Simulation summary

r2SCAN gives Sc2ZnSi2 (P4/mbm) an unscreened Drude plasma energy of 3.00 eV, a smallest principal value of unscreened ħω_p of 2.67 eV, a lowest-energy plasmon of 16.11 eV, a percentage of solar radiation absorbed by an opaque slab of 47 %, a VLT (10 nm film) of 24 % and a width of the hyperbolic frequency range of 0.00 eV.

r2SCAN predicts that Zr2Pd2Au (Cmcm) has an unscreened Drude plasma energy of 3.38 eV, a smallest principal value of unscreened ħω_p of 3.31 eV, a lowest-energy plasmon of 11.86 eV, a percentage of solar radiation absorbed by an opaque slab of 49 %, a VLT (10 nm film) of 33 % and a width of the hyperbolic frequency range of 0.00 eV.

r2SCAN gives ScPtAg₂ (I4/mmm) an unscreened Drude plasma energy of 4.69 eV, a smallest principal value of unscreened ħω_p of 4.09 eV, a lowest-energy plasmon of 9.97 eV, a percentage of solar radiation absorbed by an opaque slab of 49 %, a VLT (10 nm film) of 22 % and a width of the hyperbolic frequency range of 0.00 eV.

r2SCAN gives Ca3Pd3Cu (Cmcm) an unscreened Drude plasma energy of 3.76 eV, a smallest principal value of unscreened ħω_p of 3.60 eV, a lowest-energy plasmon of 9.25 eV, a localised surface plasmon Q factor (−ε1/ε2) for 633 nm light of 0.34, a percentage of solar radiation absorbed by an opaque slab of 42 % and a VLT (10 nm film) of 40 %.

r2SCAN gives CaPt₂Au₃ (P6/mmm) an unscreened Drude plasma energy of 5.19 eV, a smallest principal value of unscreened ħω_p of 4.98 eV, a localised surface plasmon Q factor (−ε1/ε2) for 633 nm light of 0.31, a percentage of solar radiation absorbed by an opaque slab of 39 %, a VLT (10 nm film) of 30 % and a width of the hyperbolic frequency range of 0.00 eV.

r2SCAN predicts that Ca₃Pd₇Ga₂ (R3̄m) has an unscreened Drude plasma energy of 3.39 eV, a smallest principal value of unscreened ħω_p of 2.84 eV, a lowest-energy plasmon of 8.76 eV, a localised surface plasmon Q factor (−ε1/ε2) for 633 nm light of 0.41, a percentage of solar radiation absorbed by an opaque slab of 37 % and a VLT (10 nm film) of 29 %.

r2SCAN gives Ba₂InGa₃ (Fmmm) an unscreened Drude plasma energy of 2.79 eV, a smallest principal value of unscreened ħω_p of 1.61 eV, a lowest-energy plasmon of 10.18 eV, a percentage of solar radiation absorbed by an opaque slab of 53 %, a VLT (10 nm film) of 47 % and a width of the hyperbolic frequency range of 0.00 eV.

r2SCAN predicts that Mg₄AuGa (P4/mmm) has an unscreened Drude plasma energy of 5.90 eV, a smallest principal value of unscreened ħω_p of 5.28 eV, a lowest-energy plasmon of 10.84 eV, a localised surface plasmon Q factor (−ε1/ε2) for 633 nm light of 1.4, a percentage of solar radiation absorbed by an opaque slab of 27 % and a VLT (10 nm film) of 43 %.

r2SCAN predicts that Ca₂Pd₅Zn₂Bi (P4/mbm) has an unscreened Drude plasma energy of 3.22 eV, a smallest principal value of unscreened ħω_p of 2.64 eV, a lowest-energy plasmon of 9.28 eV, a localised surface plasmon Q factor (−ε1/ε2) for 633 nm light of 0.31, a percentage of solar radiation absorbed by an opaque slab of 40 % and a VLT (10 nm film) of 27 %.

r2SCAN gives Zr2SbP (P63/mmc) an unscreened Drude plasma energy of 2.52 eV, a smallest principal value of unscreened ħω_p of 2.30 eV, a lowest-energy plasmon of 18.01 eV, a percentage of solar radiation absorbed by an opaque slab of 48 %, a VLT (10 nm film) of 28 % and a width of the hyperbolic frequency range of 0.00 eV.

r2SCAN predicts that La6Mg5Zn (Cmmm) has an unscreened Drude plasma energy of 2.87 eV, a smallest principal value of unscreened ħω_p of 2.67 eV, a lowest-energy plasmon of 4.85 eV, a width of the transparent region above the plasmon frequency of 0.00 eV, a localised surface plasmon Q factor (−ε1/ε2) for 633 nm light of 0.44 and a percentage of solar radiation absorbed by an opaque slab of 39 %.

r2SCAN gives SrGaGe (P6̄m2) an unscreened Drude plasma energy of 4.47 eV, a smallest principal value of unscreened ħω_p of 3.14 eV, a lowest-energy plasmon of 12.72 eV, an interband absorption edge of 0.34 eV, a percentage of solar radiation absorbed by an opaque slab of 54 % and a VLT (10 nm film) of 35 %.

r2SCAN gives ScMgAg (P-62m) an unscreened Drude plasma energy of 3.83 eV, a smallest principal value of unscreened ħω_p of 3.26 eV, a lowest-energy plasmon of 4.49 eV, a width of the transparent region above the plasmon frequency of 0.00 eV, a localised surface plasmon Q factor (−ε1/ε2) for 633 nm light of 0.71 and a percentage of solar radiation absorbed by an opaque slab of 35 %.

r2SCAN gives Zr3SiC (Cmcm) an unscreened Drude plasma energy of 3.79 eV, a smallest principal value of unscreened ħω_p of 2.95 eV, a lowest-energy plasmon of 17.85 eV, a percentage of solar radiation absorbed by an opaque slab of 50 %, a VLT (10 nm film) of 29 % and a width of the hyperbolic frequency range of 0.00 eV.

r2SCAN predicts that Sc₂AgZn₆ (P6/mmm) has an unscreened Drude plasma energy of 4.06 eV, a smallest principal value of unscreened ħω_p of 3.38 eV, a lowest-energy plasmon of 13.39 eV, a localised surface plasmon Q factor (−ε1/ε2) for 633 nm light of 0.34, a percentage of solar radiation absorbed by an opaque slab of 38 % and a VLT (10 nm film) of 31 %.

r2SCAN predicts that BaAu₄In₄ (P4₂/nmc) has an unscreened Drude plasma energy of 4.77 eV, a smallest principal value of unscreened ħω_p of 4.24 eV, a lowest-energy plasmon of 9.81 eV, a localised surface plasmon Q factor (−ε1/ε2) for 633 nm light of 0.51, a percentage of solar radiation absorbed by an opaque slab of 29 % and a VLT (10 nm film) of 23 %.